Relaxed structures from a DFT study of Ni on Ga's site at the Ga core of the 90° Shockley partial in GaP (F-43m)

They can include metastable forms and reference structures, such as a clean host or a free molecule. Learned potentials proposed many of the starting structures, and made any amorphous part.

The defect in the dipole's cell (Ga287NiP288, charge -2, net moment 1 μB), relaxed in r2SCAN:
576
Lattice="18.8726 -18.9398 0.0166 21.1277 18.9398 -0.0294 0 0 15.4207" pbc="T T T"
Ga 21.859 -15.378 0.016
P 21.755 -13.014 0.01
Ga 17.306 -12.223 0.011
P 10.554 -9.866 0.019
P 17.276 -9.86 0.009
P 23.924 -9.835 0.003
Ga 19.507 -9.071 0.008
P 19.54 -6.71 0.008
P 26.16 -6.708 0.004
Ga 8.286 -5.857 0.016
Ga 15.1 -5.895 0.002
Ga 21.766 -5.914 0.005
Ga 28.376 -5.944 0.018
P 21.88 -3.554 0.007
P 28.433 -3.585 0.015
P 8.221 -3.489 0.017
P 15.215 -3.544 0.005
Ga 3.673 -2.754 0.014
Ga 17.477 -2.758 0.003
Ga 24.105 -2.749 -0.001
P 17.783 -0.411 -0.006
Ga 1.076 0.4 0.014
Ga 20.012 0.393 -0.008
P 27.067 2.722 -0.011
P 34.079 2.713 -0.004
P 7.36 2.79 -0.004
P 20.308 2.75 -0.006
Ga 22.551 3.552 -0.003
Ga 36.304 3.562 -0.016
P 29.419 5.846 0.024
P 16.031 5.898 -0.006
P 22.671 5.918 -0.003
Ga 18.237 6.688 -0.008
Ga 24.912 6.704 0.003
Ga 31.664 6.678 -0.006
P 11.667 9.068 -0.015
P 18.284 9.053 -0.004
P 24.955 9.074 -0.003
Ga 13.879 9.817 0.019
Ga 20.493 9.855 -0.01
Ga 27.194 9.87 0.007
P 20.466 12.221 -0.016
P 27.18 12.245 -0.007
Ga 16.051 12.946 -0.015
Ga 22.682 13.018 -0.016
P 22.58 15.381 -0.025
Ga 18.132 16.15 -0.026
P 3.326 -0.398 0.072
Ga 7.761 0.424 0.09
Ga 29.382 3.444 0.071
P 13.855 12.163 0.057
Ga 30.652 -2.888 0.195
Ni 13.531 0.612 0.182
P 31.247 -0.594 0.694
Ga 11.461 0.676 1.38
P 33.314 -0.598 1.618
P 11.768 -3.46 1.808
P 16.329 -16.171 1.929
Ga 18.548 -15.371 1.937
P 18.432 -13.014 1.936
P 25.047 -12.976 1.917
Ga 13.908 -12.257 1.937
Ga 20.651 -12.224 1.936
P 13.907 -9.872 1.934
P 20.615 -9.864 1.933
P 27.219 -9.852 1.917
Ga 16.153 -9.071 1.939
Ga 22.829 -9.065 1.933
Ga 29.44 -9.129 1.927
Ga 9.433 -9.035 1.95
P 29.431 -6.796 1.933
P 16.191 -6.703 1.943
P 22.857 -6.709 1.931
P 9.447 -6.642 1.942
Ga 18.436 -5.915 1.937
Ga 25.073 -5.928 1.928
Ga 11.706 -5.831 1.883
P 18.555 -3.554 1.942
P 25.161 -3.569 1.924
P 4.845 -3.523 1.948
Ga 33.748 -2.916 1.915
Ga 20.798 -2.753 1.932
Ga 27.376 -2.806 1.933
Ga 14.098 -2.708 1.916
P 14.37 -0.393 1.866
P 21.073 -0.398 1.929
P 27.655 -0.446 1.867
Ga 16.629 0.366 1.883
Ga 23.322 0.407 1.899
Ga 37.779 0.412 1.89
P 16.969 2.73 1.894
P 4.087 2.764 1.924
P 23.665 2.758 1.923
P 10.559 2.856 1.856
Ga 32.825 3.427 1.92
Ga 19.191 3.529 1.91
Ga 25.951 3.525 1.925
Ga 6.257 3.616 1.898
Ga 12.721 3.696 1.874
P 32.786 5.833 1.914
P 19.334 5.898 1.918
P 26.037 5.9 1.93
P 12.757 6.025 1.928
Ga 8.375 6.748 1.877
Ga 14.974 6.713 1.922
Ga 21.556 6.703 1.921
P 14.987 9.058 1.94
P 21.606 9.072 1.92
P 28.329 9.058 1.934
Ga 17.187 9.841 1.924
Ga 23.833 9.871 1.922
P 17.155 12.196 1.921
P 23.817 12.24 1.915
Ga 19.351 13 1.913
Ga 26.049 13.05 1.921
P 19.246 15.36 1.899
Ga 21.439 16.168 1.9
P 21.13 18.53 1.904
Ga 31.628 -6.051 2.026
Ga 7.085 -2.676 1.979
Ga 4.493 0.41 1.975
P 30.475 2.646 2.049
Ga 28.298 6.664 1.955
P 31.586 -3.713 2.146
P 6.792 -0.316 2.099
Ga 29.826 0.353 2.323
P 11.323 -0.354 3.586
P 36.612 -0.414 3.748
Ga 34.31 0.383 3.683
Ga 26.118 -9.105 3.849
P 12.813 -6.646 3.842
P 28.323 -3.761 3.848
Ga 24.112 -2.762 3.849
Ga 10.766 -2.644 3.778
P 24.37 -0.404 3.833
Ga 1.098 0.403 3.837
Ga 26.586 0.378 3.762
P 34.05 2.733 3.823
P 13.725 2.752 3.802
P 20.301 2.753 3.84
Ga 15.927 3.525 3.834
Ga 36.299 3.548 3.818
Ga 22.55 3.552 3.843
Ga 9.483 3.669 3.786
P 16.036 5.893 3.849
P 22.675 5.922 3.848
P 9.464 6.009 3.805
Ga 18.244 6.683 3.847
P 18.283 9.046 3.847
P 24.968 9.089 3.848
Ga 20.491 9.85 3.848
P 20.462 12.214 3.84
P 27.22 12.287 3.846
Ga 22.675 13.011 3.84
P 22.566 15.372 3.829
Ga 18.131 16.169 3.814
P 19.658 -16.177 3.863
Ga 21.865 -15.379 3.869
P 15.068 -13.028 3.859
P 21.75 -13.022 3.863
Ga 17.304 -12.233 3.861
Ga 23.955 -12.226 3.858
P 10.555 -9.873 3.872
P 17.279 -9.869 3.861
P 23.91 -9.873 3.858
Ga 19.509 -9.077 3.86
Ga 12.791 -9.033 3.857
P 26.117 -6.765 3.856
P 19.547 -6.716 3.858
Ga 28.337 -6.079 3.86
Ga 15.081 -5.884 3.875
Ga 21.771 -5.915 3.856
Ga 8.339 -5.774 3.875
P 21.888 -3.555 3.853
P 34.846 -3.619 3.857
P 15.166 -3.523 3.884
P 8.363 -3.363 3.883
Ga 3.65 -2.763 3.863
Ga 17.442 -2.745 3.864
P 3.329 -0.402 3.859
P 17.706 -0.39 3.862
Ga 13.542 0.354 3.909
Ga 19.978 0.397 3.855
P 27.056 2.714 3.875
P 7.286 2.893 3.85
P 29.417 5.852 3.91
Ga 24.918 6.713 3.851
Ga 31.67 6.671 3.851
Ga 11.669 6.758 3.852
P 11.661 9.092 3.858
Ga 13.886 9.802 3.874
Ga 27.212 9.898 3.854
P 13.872 12.139 3.91
Ga 16.051 12.962 3.852
Ga 29.387 3.459 3.97
Ga 30.443 -2.919 4.076
Ga 7.741 0.587 4.12
P 29.871 -0.613 4.61
Ga 9.95 0.587 5.193
P 27.809 -0.595 5.527
P 33.443 -0.464 5.658
Ga 37.742 0.399 5.691
P 10.52 2.834 5.695
Ga 12.728 3.572 5.738
Ga 8.372 6.743 5.745
P 19.244 15.37 5.746
P 21.135 18.541 5.73
P 16.305 -16.18 5.778
Ga 18.532 -15.384 5.788
P 18.423 -13.023 5.791
P 25.04 -12.977 5.802
Ga 13.946 -12.22 5.789
Ga 20.644 -12.233 5.792
P 20.609 -9.872 5.79
P 27.219 -9.851 5.78
P 13.927 -9.849 5.781
Ga 16.171 -9.068 5.79
Ga 22.822 -9.074 5.784
Ga 29.434 -9.107 5.803
Ga 9.437 -9.034 5.799
P 29.429 -6.77 5.81
P 16.21 -6.707 5.787
P 22.848 -6.718 5.786
P 9.45 -6.64 5.801
Ga 25.064 -5.951 5.785
Ga 31.639 -6.045 5.848
Ga 18.451 -5.913 5.784
Ga 11.709 -5.823 5.787
P 4.807 -3.556 5.787
P 18.575 -3.553 5.775
P 25.135 -3.599 5.786
P 11.761 -3.436 5.79
Ga 27.348 -2.903 5.764
Ga 20.818 -2.751 5.781
Ga 33.737 -2.831 5.768
Ga 7.027 -2.701 5.788
Ga 14.086 -2.687 5.833
P 21.11 -0.396 5.766
Ga 4.304 0.396 5.829
Ga 16.66 0.392 5.835
Ga 23.352 0.414 5.77
P 17.004 2.75 5.776
P 4.068 2.765 5.789
P 23.658 2.767 5.777
Ga 19.228 3.538 5.774
Ga 25.929 3.545 5.777
Ga 32.916 3.535 5.792
Ga 6.247 3.614 5.796
P 12.747 5.933 5.761
P 19.345 5.906 5.778
P 26.031 5.915 5.784
P 32.84 5.905 5.775
Ga 14.96 6.685 5.778
Ga 21.566 6.703 5.777
Ga 28.287 6.696 5.811
P 14.98 9.034 5.796
P 21.607 9.069 5.775
P 28.325 9.078 5.789
Ga 17.184 9.824 5.774
Ga 23.832 9.86 5.776
P 17.159 12.179 5.769
P 23.805 12.225 5.768
Ga 19.35 13.005 5.764
Ga 26.032 13.025 5.768
Ga 21.439 16.176 5.753
P 31.61 -3.705 5.918
P 6.488 -0.386 5.872
P 30.681 2.697 5.906
P 14.381 -0.336 5.973
Ga 31.296 0.397 6.176
P 9.801 -0.372 7.394
Ga 10.411 -2.667 7.627
P 24.531 -0.4 7.637
Ga 26.844 0.384 7.621
Ga 34.543 0.367 7.554
Ga 9.495 3.632 7.636
P 19.643 -16.179 7.72
Ga 21.848 -15.379 7.726
P 15.074 -13.018 7.72
P 21.75 -13.015 7.721
Ga 17.309 -12.227 7.723
Ga 23.946 -12.186 7.716
P 10.558 -9.86 7.73
P 17.281 -9.864 7.721
P 23.922 -9.835 7.715
Ga 12.803 -9.053 7.712
Ga 19.511 -9.071 7.718
Ga 26.136 -9.057 7.705
P 12.845 -6.678 7.694
P 19.549 -6.708 7.715
P 26.16 -6.704 7.715
Ga 8.269 -5.876 7.729
Ga 15.106 -5.904 7.716
Ga 21.776 -5.909 7.715
Ga 28.377 -5.945 7.732
P 28.44 -3.581 7.73
P 34.847 -3.648 7.679
P 8.182 -3.516 7.729
P 15.232 -3.547 7.715
P 21.9 -3.544 7.711
Ga 3.664 -2.755 7.726
Ga 17.5 -2.759 7.712
Ga 24.132 -2.749 7.713
P 17.835 -0.41 7.702
P 36.755 -0.421 7.653
Ga 1.063 0.397 7.728
Ga 20.061 0.399 7.7
P 27.1 2.736 7.679
P 34.08 2.71 7.703
P 7.334 2.775 7.701
P 20.325 2.758 7.705
P 13.805 2.891 7.701
Ga 15.997 3.602 7.707
Ga 22.565 3.557 7.709
Ga 36.307 3.559 7.693
P 16.067 5.948 7.711
P 22.676 5.921 7.709
P 29.425 5.865 7.733
P 9.459 5.976 7.665
Ga 11.672 6.716 7.687
Ga 18.271 6.718 7.706
Ga 24.916 6.701 7.715
Ga 31.672 6.686 7.706
P 11.665 9.057 7.699
P 18.294 9.073 7.707
P 24.953 9.07 7.708
Ga 13.879 9.802 7.723
Ga 20.502 9.867 7.702
Ga 27.19 9.863 7.719
P 20.467 12.228 7.695
P 27.167 12.233 7.704
Ga 16.053 12.942 7.691
Ga 22.681 13.021 7.696
P 22.574 15.381 7.686
Ga 18.135 16.149 7.677
P 3.308 -0.401 7.787
Ga 7.6 0.388 7.776
Ga 29.41 3.474 7.783
P 13.86 12.145 7.755
Ga 30.668 -2.898 7.904
Ga 13.389 0.591 7.959
P 31.282 -0.603 8.382
Ga 11.173 0.587 9.025
P 33.332 -0.607 9.325
P 11.781 -3.428 9.507
P 10.549 2.835 9.544
P 16.327 -16.173 9.643
P 18.433 -13.016 9.649
P 25.041 -12.98 9.628
Ga 13.913 -12.254 9.648
Ga 20.651 -12.224 9.649
P 13.912 -9.869 9.645
P 20.617 -9.863 9.645
P 27.214 -9.846 9.627
Ga 16.159 -9.072 9.649
Ga 22.831 -9.06 9.645
Ga 29.433 -9.119 9.635
P 29.426 -6.786 9.649
P 22.862 -6.702 9.643
Ga 18.448 -5.915 9.645
Ga 25.079 -5.916 9.643
Ga 11.717 -5.812 9.589
P 18.58 -3.554 9.647
P 25.181 -3.556 9.643
Ga 33.764 -2.927 9.618
Ga 14.138 -2.693 9.622
Ga 20.826 -2.747 9.64
P 21.154 -0.394 9.619
P 27.727 -0.437 9.613
Ga 23.421 0.402 9.592
Ga 37.771 0.409 9.602
P 4.073 2.761 9.634
P 17.034 2.757 9.634
P 23.69 2.76 9.627
Ga 32.829 3.434 9.63
Ga 25.974 3.517 9.643
Ga 6.243 3.609 9.606
Ga 19.245 3.551 9.638
Ga 12.716 3.671 9.613
P 32.793 5.839 9.624
P 19.354 5.915 9.635
P 26.049 5.896 9.636
P 12.758 6.002 9.633
Ga 14.975 6.714 9.641
Ga 21.572 6.713 9.637
Ga 8.365 6.755 9.585
P 21.611 9.079 9.632
P 28.334 9.064 9.646
Ga 17.185 9.843 9.636
Ga 23.837 9.873 9.634
P 17.151 12.199 9.632
P 23.814 12.24 9.627
Ga 19.348 13.003 9.624
Ga 26.045 13.046 9.635
P 19.242 15.363 9.609
Ga 21.436 16.17 9.613
P 21.128 18.532 9.625
Ga 18.547 -15.374 9.652
Ga 9.44 -9.027 9.662
P 16.202 -6.704 9.654
P 9.455 -6.632 9.651
Ga 31.636 -6.075 9.722
P 4.833 -3.528 9.66
Ga 27.403 -2.794 9.665
Ga 7.069 -2.684 9.698
P 14.638 -0.379 9.695
Ga 4.466 0.406 9.7
Ga 16.833 0.389 9.652
P 30.491 2.664 9.749
Ga 28.306 6.671 9.671
P 14.983 9.058 9.653
P 31.616 -3.751 9.828
P 6.75 -0.328 9.831
Ga 29.932 0.357 10.033
P 11.361 -0.352 11.237
Ga 34.302 0.379 11.407
P 12.819 -6.634 11.547
Ga 10.781 -2.635 11.494
P 36.608 -0.414 11.462
P 34.045 2.731 11.536
P 13.733 2.77 11.526
Ga 36.294 3.546 11.532
Ga 9.467 3.674 11.476
P 9.461 6.013 11.502
P 22.566 15.375 11.543
Ga 18.129 16.169 11.528
P 19.66 -16.177 11.579
Ga 21.868 -15.379 11.586
P 15.068 -13.029 11.571
P 21.753 -13.02 11.577
Ga 17.304 -12.233 11.574
Ga 23.957 -12.222 11.571
P 10.559 -9.867 11.583
P 17.281 -9.869 11.573
P 23.914 -9.868 11.57
Ga 19.511 -9.075 11.572
Ga 26.121 -9.091 11.562
Ga 12.794 -9.025 11.565
P 26.123 -6.75 11.571
P 19.552 -6.713 11.571
Ga 28.337 -6.034 11.577
Ga 15.087 -5.869 11.576
Ga 21.776 -5.909 11.57
Ga 8.346 -5.768 11.585
P 28.358 -3.716 11.584
P 34.846 -3.619 11.573
P 15.186 -3.506 11.588
P 21.9 -3.549 11.568
P 8.373 -3.357 11.589
Ga 3.652 -2.761 11.581
Ga 24.128 -2.752 11.574
Ga 17.471 -2.743 11.567
P 3.342 -0.399 11.603
P 17.833 -0.399 11.604
P 24.415 -0.398 11.555
Ga 1.103 0.403 11.564
Ga 13.582 0.38 11.647
Ga 20.073 0.396 11.569
Ga 26.659 0.359 11.563
P 27.069 2.715 11.592
P 20.331 2.757 11.564
P 7.282 2.88 11.551
Ga 15.939 3.536 11.559
Ga 22.574 3.552 11.56
P 16.039 5.903 11.565
P 22.687 5.922 11.56
P 29.423 5.852 11.621
Ga 18.248 6.69 11.561
Ga 24.929 6.712 11.562
Ga 31.673 6.674 11.562
Ga 11.665 6.766 11.551
P 11.659 9.1 11.559
P 18.283 9.052 11.56
P 24.974 9.089 11.558
Ga 13.884 9.807 11.588
Ga 20.492 9.854 11.559
Ga 27.217 9.901 11.567
P 13.869 12.142 11.623
P 20.461 12.218 11.552
P 27.225 12.291 11.556
Ga 16.048 12.963 11.565
Ga 22.676 13.014 11.552
Ga 30.516 -2.902 11.74
Ga 29.392 3.455 11.681
Ga 7.78 0.577 11.825
P 30.064 -0.64 12.16
Ga 10.018 0.597 12.876
P 27.815 -0.512 13.393
P 33.478 -0.462 13.403
Ga 37.738 0.399 13.407
P 10.513 2.859 13.376
P 21.132 18.541 13.447
P 16.305 -16.179 13.492
Ga 18.533 -15.383 13.502
P 18.424 -13.022 13.504
P 25.048 -12.977 13.511
Ga 13.941 -12.22 13.498
Ga 20.645 -12.23 13.504
P 20.611 -9.868 13.502
P 13.924 -9.848 13.489
P 27.222 -9.849 13.488
Ga 16.167 -9.062 13.497
Ga 22.825 -9.067 13.495
Ga 29.435 -9.098 13.508
Ga 9.44 -9.028 13.51
P 29.429 -6.763 13.516
P 16.206 -6.7 13.493
P 22.852 -6.712 13.499
P 9.46 -6.632 13.509
Ga 18.448 -5.913 13.495
Ga 25.068 -5.931 13.499
Ga 11.719 -5.805 13.494
P 18.572 -3.556 13.492
P 25.158 -3.581 13.506
P 4.825 -3.547 13.499
P 11.794 -3.421 13.493
Ga 20.815 -2.753 13.493
Ga 27.361 -2.801 13.486
Ga 33.74 -2.828 13.489
Ga 7.051 -2.692 13.505
Ga 14.121 -2.612 13.54
P 21.123 -0.401 13.501
Ga 16.649 0.374 13.51
Ga 23.356 0.408 13.49
P 16.99 2.737 13.492
P 4.085 2.767 13.502
P 23.666 2.764 13.495
Ga 19.21 3.533 13.488
Ga 25.938 3.546 13.497
Ga 32.902 3.527 13.505
Ga 6.265 3.614 13.505
Ga 12.717 3.604 13.459
P 19.342 5.902 13.488
P 26.034 5.917 13.497
P 32.836 5.899 13.487
P 12.738 5.961 13.458
Ga 8.379 6.745 13.453
Ga 14.951 6.694 13.494
Ga 21.564 6.7 13.486
Ga 28.29 6.693 13.524
P 14.978 9.044 13.511
P 21.608 9.067 13.484
P 28.329 9.08 13.5
Ga 17.182 9.828 13.488
Ga 23.835 9.862 13.485
P 17.157 12.182 13.483
P 23.811 12.229 13.478
Ga 19.348 13.007 13.477
Ga 26.041 13.032 13.479
P 19.241 15.372 13.461
Ga 21.438 16.176 13.468
Ga 31.638 -6.032 13.564
P 31.611 -3.697 13.632
P 6.577 -0.37 13.627
Ga 4.368 0.402 13.56
P 30.671 2.678 13.617
P 14.378 -0.277 13.729
Ga 31.306 0.374 13.841
P 10.042 -0.302 15.126
Ga 10.467 -2.637 15.337
Ga 26.71 0.366 15.301
Ga 34.557 0.375 15.286
Ga 9.521 3.639 15.347
P 19.652 -16.177 15.43
P 15.072 -13.016 15.429
Ga 23.952 -12.186 15.424
Ga 12.798 -9.053 15.42
Ga 26.14 -9.061 15.415
P 12.841 -6.679 15.403
P 34.843 -3.646 15.402
P 24.425 -0.401 15.408
P 36.76 -0.421 15.374
P 13.655 2.766 15.392
Ga 15.856 3.53 15.394
P 9.471 5.982 15.374
Ga 11.679 6.73 15.395
